## WIrO5 (space group Amm2), ε_biax = +1.6% in the (001) plane
PBEsol results
electronic density of states near the Fermi level (within about 0.2 eV): 0.287 states/eV per atom
E(ε) − E(0): 11.90 meV per atom
average in-plane stress (σ_xx + σ_yy)/2 (tensile > 0): 8.957 GPa